DFT results

| crystal | symmetry | case | functional | remark | ΔE relative to the ferromagnetic (FM) start [meV per Ni atom] |
|---|---|---|---|---|---|
| Ni5 Si1 | Pmmn | spin polarization neglected | MS-PBEl | doubtful: it includes the strain energy of another functional's geometry | 8.36 |
| Ni4 Pt3 | Immm | spin polarization neglected | MS-B86bl | doubtful: it includes the strain energy of another functional's geometry | 91.02 |
| Mg1 Ni1 Pt2 | P4/mmm | spin polarization neglected | HSE | doubtful: it includes the strain energy of another functional's geometry | 594.6 |
| Ge2 Nb1 Ni1 | P4/nmm | spin polarization neglected | GGA-PBEsol | - | 5.04 |
| Ag1 Ni1 | Pmma | AFM stacking of FM (100) layers | TM | doubtful: it includes the strain energy of another functional's geometry | 11.21 |
| Au1 Ni5 Pt4 | P4/mmm | spin polarization neglected | optB86b-vdW | doubtful: it includes the strain energy of another functional's geometry | 21.89 |
| Ni1 O3 Sc1 | Pnma | spin polarization neglected | GGA-PBEsol | - | 21.07 |
| Ni1 Pd7 | Fm-3m | spin polarization neglected | mBEEF | doubtful: it includes the strain energy of another functional's geometry | 382.4 |
| Pt7Ni | Fm-3m | spins alternating (111) planes | r²SCAN | doubtful: it includes the strain energy of another functional's geometry | -43.41 |
| Ni6 Pd1 Pt1 | P-6m2 | AFM stacking of FM (0001) layers | r²SCAN | doubtful: it includes the strain energy of another functional's geometry | 87.68 |
| Au1 Ni1 Pd6 | P4/mmm | spin polarization neglected | mBEEF | doubtful: it includes the strain energy of another functional's geometry | 410.7 |
| In1 Ni6 Zn1 | P-6m2 | AFM stacking of FM (0001) layers | optPBE-vdW | doubtful: it includes the strain energy of another functional's geometry | 9.31 |
| 2H-cesium nickel fluoride | - | spin polarization neglected | r²SCAN | - | 2147 |
| Ge1 Ni6 Pt1 | P-6m2 | AFM stacking of FM (0001) layers | rMS-RPBEl | doubtful: it includes the strain energy of another functional's geometry | 0.01 |
| La2NiPtO6 | P21/c | spins alternating (001) planes | BEEF-vdW | doubtful: it includes the strain energy of another functional's geometry | 5.52 |
| Ni1 Pd1 | Cmcm | AFM stacking of FM (001) layers | mBEEF | doubtful: it includes the strain energy of another functional's geometry | -104.5 |
| Ni1 Pd2 Sc1 | P4/mmm | AFM stacking of FM (100) layers | BEEF-vdW | doubtful: it includes the strain energy of another functional's geometry | 1.55 |
| Ni1 Pt5 | P4/mmm | AFM stacking of FM (100) layers | GGA-PBEsol | doubtful: differences from other cells or methods may come from unequal k-meshes, smearings or other settings | -22.34 |
| Au3 Ni4 | C2/m | spin polarization neglected | AM05 | doubtful: it includes the strain energy of another functional's geometry | 3.39 |
| Ni1 O2 Rb3 | P42/mnm | AFM stacking of FM (001) layers | PBEsol+U | doubtful: it includes the strain energy of another functional's geometry | -1.42 |
| Ni1 Pd2 | I4/mmm | AFM stacking of FM (001) layers | HSE | doubtful: it includes the strain energy of another functional's geometry | 37.22 |
| spinel NiIn2O4 | - | AFM stacking of FM (001) layers | r²SCAN | doubtful | 9.92 |
| Ni5Pd | P4/mmm | no spin | RPA@PBEsol | doubtful: it includes the strain energy of another functional's geometry | 94.78 |
| F6 Li1 Ni1 Rb2 | Fm-3m | AFM stacking of FM (111) layers | r²SCAN | doubtful: it includes the strain energy of another functional's geometry | 21.27 |
| Ni5 Sn1 | C2/m | AFM stacking of FM (010) layers | BEEF-vdW | doubtful: it includes the strain energy of another functional's geometry | 3.98 |
| Pt7Ni2 | P-31m | no spin | LDA | doubtful: it includes the strain energy of another functional's geometry | 19.75 |
| Ni3 Pd1 | Imm2 | AFM stacking of FM (100) layers | r²SCAN | doubtful: it includes the strain energy of another functional's geometry | 96.14 |
| N1 Ni8 | Fm-3m | spin polarization neglected | RPA@PBEsol | doubtful: it includes the strain energy of another functional's geometry | 2.74 |
| Ag5 Ni3 Pt1 | Imm2 | AFM stacking of FM (100) layers | vdW-DF-C09 | doubtful: it includes the strain energy of another functional's geometry | 3.26 |
| Au1 Ni1 Pt1 Zn1 | P4/mmm | spin polarization neglected | LDA | doubtful: it includes the strain energy of another functional's geometry | -9.73 |
| K2 Ni1 O4 Pb1 | P2/m | AFM stacking of FM (010) layers | GAM | doubtful: it includes the strain energy of another functional's geometry | 9.30 |
| In1 Ni8 | I4/mmm | AFM stacking of FM (001) layers | MS-B86bl | doubtful: it includes the strain energy of another functional's geometry | 42.06 |